Simulation summary

WIn2PO8 (#65) by DFT (PBEsol) (remark: without LO-TO splitting) => highest phonon wavenumber at q = 0 (without LO–TO splitting) 841 cm^-1
Sc8Zr2ZnHg (I4/mmm), +2% uniaxial strain along [110], other dimensions held by r2SCAN meta-GGA (remark: without LO-TO splitting) => highest phonon wavenumber at q = 0 (without LO–TO splitting) 221 cm^-1
BaIn2TeSe3 (#5), biaxially strained by -1% in the (100) plane by r2SCAN meta-GGA (remark: without LO-TO splitting) => highest phonon wavenumber at q = 0 (without LO–TO splitting) 231 cm^-1
rock-salt ZrN (Fm-3m), +6.75% shear strain between [001] and [110] by MACE-MPA-0 (machine-learned potential) (remark: without LO-TO splitting) => highest phonon wavenumber at q = 0 (without LO–TO splitting) 414 cm^-1
CaAuCu (Imm2) by DFT-LDA (remark: without LO-TO splitting) => highest phonon wavenumber at q = 0 (without LO–TO splitting) 222 cm^-1
Ca5VO6 (#12), under uniaxial strain of -2% in the [010] direction by HSE06 hybrid DFT (remark: not the ground state; without LO-TO splitting) => highest phonon wavenumber at q = 0 (without LO–TO splitting) 504 cm^-1
ScGaAl2N4 (#65) by PET-OMAD-S (machine-learned potential) (remark: without LO-TO splitting) => highest phonon wavenumber at q = 0 (without LO–TO splitting) 736 cm^-1
YB6 (#221) by rev-vdW-DF2 (remark: without LO-TO splitting) => highest phonon wavenumber at q = 0 (without LO–TO splitting) 1343 cm^-1
La4SnGe3 (#8), biaxially strained by -1% in the (010) plane by DFT (PBEsol) (remark: without LO-TO splitting) => highest phonon wavenumber at q = 0 (without LO–TO splitting) 176 cm^-1
CH2ClF (#4), 4 GPa by HSE06+D3 (remark: without LO-TO splitting) => highest phonon wavenumber at q = 0 (without LO–TO splitting) 3259 cm^-1
V4ZnC2Sb (P-6m2) by DFT (PBEsol) (remark: without LO-TO splitting) => highest phonon wavenumber at q = 0 (without LO–TO splitting) 697 cm^-1
MoIr (#123) by HSEsol (remark: without LO-TO splitting) => highest phonon wavenumber at q = 0 (without LO–TO splitting) 172 cm^-1
LiAgPb2I6 (#146) by DFT (PBEsol) (remark: without LO-TO splitting) => highest phonon wavenumber at q = 0 (without LO–TO splitting) 193 cm^-1
NiCoO2 (#166), biaxially strained by +2.4% in the (0001) plane by MACE-MPA-0 (machine-learned potential) (remark: without LO-TO splitting) => highest phonon wavenumber at q = 0 (without LO–TO splitting) 595 cm^-1
CuSiP2 (#122) by DFT-LDA (remark: without LO-TO splitting) => highest phonon wavenumber at q = 0 (without LO–TO splitting) 468 cm^-1
AlLa2Y (#123) by DFT (PBEsol) (remark: without LO-TO splitting) => highest phonon wavenumber at q = 0 (without LO–TO splitting) 184 cm^-1
GaBr2 (#12) by r2SCAN+D3(BJ) (remark: without LO-TO splitting) => highest phonon wavenumber at q = 0 (without LO–TO splitting) 319 cm^-1
Mo3SnS7Te (P3m1) by rVV10 (remark: without LO-TO splitting) => highest phonon wavenumber at q = 0 (without LO–TO splitting) 415 cm^-1
GaAl4As5 (#82) by r2SCAN meta-GGA (remark: without LO-TO splitting) => highest phonon wavenumber at q = 0 (without LO–TO splitting) 358 cm^-1
V4WFe (#65) by r2SCAN meta-GGA (remark: without LO-TO splitting) => highest phonon wavenumber at q = 0 (without LO–TO splitting) 343 cm^-1
GeSn9 (#160) by SevenNet-l3i5 (machine-learned potential) (remark: without LO-TO splitting) => highest phonon wavenumber at q = 0 (without LO–TO splitting) 194 cm^-1
Ag2HgSnS3Se (#8), under uniaxial strain of +1% in the [010] direction by BEEF-vdW (remark: without LO-TO splitting) => highest phonon wavenumber at q = 0 (without LO–TO splitting) 300 cm^-1
BSe (Fmm2) by r2SCAN+rVV10 (remark: without LO-TO splitting) => highest phonon wavenumber at q = 0 (without LO–TO splitting) 1001 cm^-1
monoclinic Ag2CO3, biaxially strained by -0.75% in the (010) plane by r2SCAN meta-GGA (remark: without LO-TO splitting) => highest phonon wavenumber at q = 0 (without LO–TO splitting) 1516 cm^-1
LuAl (#221), uniaxial [001] strain of +1.6%, laterally clamped by HSE06 hybrid DFT (remark: without LO-TO splitting) => highest phonon wavenumber at q = 0 (without LO–TO splitting) 227 cm^-1
SnPt3Ge2 (#191), lattice fixed to that of SnCo3Ge2 by DFT (PBEsol) (remark: without LO-TO splitting) => highest phonon wavenumber at q = 0 (without LO–TO splitting) 377 cm^-1
OsPd5 (#65) by DFT (PBEsol) (remark: without LO-TO splitting) => highest phonon wavenumber at q = 0 (without LO–TO splitting) 231 cm^-1
V2GaC (#194), under uniaxial strain of +1.2% in the [11-20] direction by r2SCAN meta-GGA (remark: without LO-TO splitting) => highest phonon wavenumber at q = 0 (without LO–TO splitting) 701 cm^-1
Cd3Zn4Se7 (#160), +2% biaxial strain parallel to (0001), zero out-of-plane strain by r2SCAN meta-GGA (remark: without LO-TO splitting) => highest phonon wavenumber at q = 0 (without LO–TO splitting) 230 cm^-1
CaScB4 (P6/mmm) by PET-OMat-S (machine-learned potential) (remark: without LO-TO splitting) => highest phonon wavenumber at q = 0 (without LO–TO splitting) 660 cm^-1
In2Ga2N3As (#25) by HSE03 (remark: without LO-TO splitting) => highest phonon wavenumber at q = 0 (without LO–TO splitting) 568 cm^-1
ZrSn2S4Se2 (P3m1), at 3 GPa by PET-OMat-S+D3(BJ) (machine-learned potential) (remark: without LO-TO splitting) => highest phonon wavenumber at q = 0 (without LO–TO splitting) 356 cm^-1